Simulation summary

| Formula | Symmetry | Method | Result | lab value |
|---|---|---|---|---|
| Ru7B3 | P63mc | DFT-r2SCAN | density 10.84 g/cm³; energy above competing phases 72 meV/atom; cohesive energy 6.41 eV/atom; states at Fermi level 0.81 per eV per atom | density 10.789 g/cm³ (X-ray) |
| tetragonal Mn3Al5 | I4/mmm | DFT-r2SCAN | density 4.42 g/cm³; energy above competing phases -10 meV/atom; cohesive energy 3.74 eV/atom; states at Fermi level 0.29 per eV per atom | - |
| orthorhombic BiMnRhSe4 | Imma | r2SCAN+rVV10 | density 6.71 g/cm³; energy above competing phases 145 meV/atom; cohesive energy 3.70 eV/atom; states at Fermi level 0.07 per eV per atom | - |
| VCu | Pbcm | DFT-PBEsol | density 7.81 g/cm³; states at Fermi level 0.70 per eV per atom | - |
| Mg4Hf3V2N9 | C2/m | DFT-r2SCAN | density 7.57 g/cm³; energy above competing phases 68 meV/atom; cohesive energy 5.83 eV/atom; states at Fermi level 0.05 per eV per atom | - |
| trigonal CuAu2TiSe4 | P-3 | r2SCAN+rVV10 | density 6.79 g/cm³; energy above competing phases 198 meV/atom; cohesive energy 3.80 eV/atom; states at Fermi level 0.61 per eV per atom | - |
| tetragonal ScRu2Si2 | I4/mmm | DFT-r2SCAN | density 6.43 g/cm³; energy above competing phases 26 meV/atom; cohesive energy 6.04 eV/atom; states at Fermi level 0.48 per eV per atom | - |
| monoclinic BiSb2S5 | C2 | r2SCAN+rVV10 | density 5.04 g/cm³; cohesive energy 3.26 eV/atom | - |